formula  space group  functional  remark  highest zone-center phonon frequency [cm-1]
monoclinic SrBiB2O6  C2/c  r2SCAN meta-GGA  has imaginary modes; without LO-TO splitting  1288
O3-NaVS2  R-3m  r2SCAN meta-GGA  without LO-TO splitting  347
MnTiVSe4  Cm  r2SCAN+U  without LO-TO splitting  309
rhombohedral GaSc3O6  R-3  r2SCAN meta-GGA  without LO-TO splitting  693
monoclinic BaAsS3  P21/c  r2SCAN+rVV10  without LO-TO splitting  450
monoclinic Pd3Ca2O8  C2/m  r2SCAN meta-GGA  without LO-TO splitting  638
orthorhombic NH4TiOF3  Pma2  r2SCAN+rVV10  has imaginary modes; without LO-TO splitting  3440
monoclinic HfRhCa2O6  P21/c  r2SCAN meta-GGA  without LO-TO splitting  774
CoMnCr2O6  R3  r2SCAN+U  without LO-TO splitting  656
orthorhombic VBa2N3  Cmce  r2SCAN meta-GGA  without LO-TO splitting  913
cubic Mg4B6O12S  I-43m  r2SCAN meta-GGA  without LO-TO splitting  1099
rhombohedral magnesium telluride  R-3m  r2SCAN+rVV10  without LO-TO splitting  258